First-principles data

Zn2Hg2SeTe3 in P3m1, -2.4% biaxial strain in the (10-10) plane
functional: Stillinger-Weber (force field)
frequency of the lowest Γ-point optical mode (negative values denote imaginary frequencies): 32.05 1/cm

AlIrTiZn in #216
functional: r2SCAN
orientationally averaged effective hole mass (harmonic average): 0.623 m_0

SnGe5C2 in Cmm2, at 8 GPa
functional: r2SCAN
remark: doubtful: the cell's symmetry or starting geometry may have kept it from a lower structure
average volume per atom: 16.7 Å³/atom

ScAu4In in Cmmm
functional: PBEsol
average volume per atom: 18.0 Å³/atom